Compound, Symmetry, Case, Theory, Remark, Result
AlGaPbSe4, No. 125, -, MACE-MPA-0 (machine-learned potential), without LO-TO splitting, top zone-centre optical mode 355 cm^-1
TiMo2TaSi4, Pmm2, -1.5% uniaxial strain along [010], MS1, -, volume per atom 14.7 Å³/atom
GaCuPt2, No. 139, -, r2SCAN, -, volume per atom 13.9 Å³/atom
Ga4BAs5, No. 119, uniaxial [100] strain of -2%, r2SCAN+D4, -, strain energy per atom 3.762 meV atom⁻¹; applied uniaxial stress (σ > 0 for tension) -2.975 GPa
Mo3S3Se2Te, No. 8, -, LDA, -, volume per atom 19.2 Å³/atom
Zr2NiGe, P21/m, -, PBEsol, -, bulk modulus 144 GPa
Sr2HFCl2, No. 115, -, HSE12, -, lowest optical phonon frequency at Γ (imaginary shown as negative) 103.4 cm^-1
InK2CsCl6, No. 148, -, r2SCAN, -, volume per atom 34.7 Å³/atom